r2SCAN+rVV10 predicts that a t-HfO$_{2}$ (112) slab in vacuum (P42/nmc, 8 cation layers) (top and bottom surfaces each with 1 NH$_{3}$ added per 36 Å², Miller indices of the 3.6 × 3.6 × 5.2 Å cell) (remark: not checked against measurements; it may have no barrier to the lower form; only metastable) has a surface excess stress parallel to the cell edge of length 5.04 Å (positive values indicate tension) of -2.16 N/m, a surface stress f$_{⊥}$ (perpendicular to the 5.04 Å cell edge, positive for tension) of 3.13 N/m and an absolute value of the shear surface stress τ$_{xy}$ with x parallel to the 5.04 Å lattice vector of 0.62 N/m.